First-principles data

HSE06 on r²SCAN geometries predicts that an In atom (neighbours O at 2.13, 2.16, 2.26, 2.41 and 2.44 Å; H at 1.89 Å; nearest metal In at 3.25 Å; 1.89 Å from the defect) at interstitial H (charge -1; as H on metal; nearest metals In at 1.9 Å, In at 2.0 Å, Zn at 2.5 Å, Ga at 2.7 Å and Zn at 3.1 Å) in a-In–Ga–Zn–O with cation ratio In:Ga:Zn = 2:2:1 (remark: such values missed their lab check, which had only other elements; a learned potential made the glass; usually not the lowest form at this charge; includes a lasting rearrangement of the glass; the sign means little, as η is near 1) has a QCC C_Q for In-115 of -139 MHz and a quadrupolar asymmetry parameter η$_{Q}$ of 1.

LAK on r²SCAN geometries predicts that a Zn atom (bonded to 4 O; to 3 O without the defect; 3.89 Å from the defect) at an O vacancy holding two H (charge +2; as one H on metal and a hydroxyl; the missing O was bonded to 2 In and 2 Zn; nearest metals Zn at 1.8 Å, Zn at 2.3 Å, In at 2.5 Å, In at 2.6 Å and Zn at 2.8 Å) in amorphous In-Zn oxide (In:Zn = 1:3) (remark: such values missed their lab check; a learned potential made the glass) has a ⁶⁷Zn NMR quadrupolar coupling parameter C_Q of 47.6 MHz.

ωB97M-V//ωB97X-D3(BJ) predicts that loss of neutral OH from ZrCl(OH)$_{2}$⁻ to form ZrCl(OH)⁻ in the gas phase (remark: not checked against measurements) has a dissociation energy D_0 of 5.22 eV.

detailed balance with unit sticking on RPBE//rev-vdW-DF2 predicts that the iodine adatom on γ-phase TiAl(110) with Al as the outermost layer (remark: the same calculation in rev-vdW-DF2 missed its lab check on binding energies) has a log10 of the desorption rate constant in s⁻¹ at 200 °C of -9.0, a log10 of the desorption rate constant in s⁻¹ at 300 °C of -5.0 and a log10 of the desorption rate constant in s⁻¹ at 400 °C of -2.3.

DD-PBE0 gives a-In-Zn-O (In:Zn = 5:1) containing an Cl_i defect (Fermi level at the conduction band edge, relative to ½Cl$_{2}$) (remark: a learned potential made the glass; not checked against measurements) a standard deviation of the defect formation energy across sites (q = -1) of 0.49 eV.

ωB97M-V//ωB97X-D3(BJ) gives the gas-phase dissociative electron attachment e⁻ + WO2H → W(O)H + O⁻ (remark: not checked against measurements) a thermochemical threshold at 0 K of 5.75 eV.

DFT (PBEsol) predicts that Pca2₁ HfO$_{2}$ with 6.25% Er on cation sites, compensated by vacancies on 1.56% of O sites (biaxially strained (+2%) (001) film, one Hf$_{30}$Er$_{2}$O$_{63}$ special quasi-random supercell, monodomain state, direction 1 the long axis and direction 3 the polar axis, with P measured from fluorite) (remark: not checked against measurements) has an effective piezoelectric coefficient d$_{33}$,f of a clamped film along the film normal of -5.52 pm/V.

r²SCAN+rVV10 gives the reaction Al* + 3 F* + 2 H(Me2amd)(g) → Al vacancy + AlF(Me2amd)2(g) + 2 HF(g) (Me2amd = N,N'-dimethylacetamidinate) at a top Al atom (originally bonded to 5 F) on α-AlF$_{3}$(11$\bar{2}$0) slab (in-plane supercell area: 1.39 nm2) (remark: this method missed its lab check on which materials etch) a total reaction energy per atom removed of 4.48 eV.

B2GP-PLYP-D3(BJ)//ωB97X-D3(BJ) gives the gas-phase ion-pair formation e⁻ + EtCHO → CH2CHO⁻ + CH3⁺ + e⁻ (parent molecule: propanal) (remark: not checked against measurements) a thermochemical threshold at 0 K of 11.45 eV.

ωB97M-V//ωB97X-D3(BJ) gives an intermediate of the gas-phase oxidative addition Rh(acac)(CO) + CH4 → RhH(acac)(CH3)(CO) (singlet, with both the old and the new bonds; acac: acetylacetonate) (remark: not checked against measurements) an enthalpy relative to the separated reactants at 298 K of -56.2 kJ mol⁻¹.

r²SCAN with HSE06 band edges predicts that Mg on Al's site in wurtzite AlN in P63mc (with the pure elements as reservoirs) (remark: not checked against measurements) has a formation energy for E$_{F}$ in the middle of the band gap of 1.82 eV and a stable charge state q at midgap E$_{F}$ of -1 e.

DFT-LDA predicts that rutile TiO2 with 2 Al for Ti and 1 O vacancy in 24 formula units (lowest arrangement found, stress-free) (remark: not checked against measurements) has an energy relative to 0.917 rutile TiO2 + 0.042 corundum Al2O3 of 78.7 meV per formula unit.